Computed values

When TaNbNiSi2 [Cm, monoclinic] is calculated with HSE06 hybrid DFT, the Debye temperature ΘD from the average sound velocity is 535.6 K.
When NbCrB8 [C2/m, monoclinic] is calculated with r2SCAN meta-GGA, the incompressibility is 261 GPa.